ωB97M-V/SMD//B3LYP-D4 predicts that the first transition state in the aqueous cleavage of the Si-C bond of Si(OH)3-CH2Cl (a cluster model of a low-k film, as made or after a plasma) by OH⁻ (3 further explicit waters, etchant at 1 mol/L, associative path; at this point: Si-O forms and H transfer) has a Si–C(leaving group) Wiberg bond index of 0.71, an IAO net charge q(Si) of the central atom of 1.80 e, a leaving-carbon IAO charge of -0.69 e and a Si-O WBO (bond being formed) of 0.18.